Calculated properties

[r²SCAN] Cd₅S₄Se [Cm, no. 8]: lattice constant a = 13.92 Å, lattice constant b = 4.197 Å, lattice constant c = 10.28 Å, density = 4.893 g/cm³, mean distance to the nearest neighbour = 2.557 Å, β of the conventional cell = 119.6 °
[GGA-PBE] BiMg₂ [P6/mmm, no. 191]: mean Fermi velocity = 8.967 10⁵ m/s
[HSE06@PBE] SnMg₂SiO₆ [R3, no. 146], -1.5% uniaxial strain parallel to [0001]: calculated smallest direct gap = 5.372 eV
[GGA-PBEsol] Ga₂ScYN₄ [R3̄m, no. 166]: elastic constant C13 = 102.3 GPa, elastic constant C33 = 385.5 GPa, elastic constant C44 = 70.29 GPa, Poisson's ratio (Hill average) = 0.337, longitudinal speed of sound in a polycrystal = 6.951 km/s, transverse speed of sound in a polycrystal = 3.444 km/s